At the hybrid DFT (HSE06) level, Cu₄GeS₈SiZn₂ in C2, #5 (+1% [010] uniaxial strain) shows a first-shell S bond distance (max.) of 2.374 angstrom.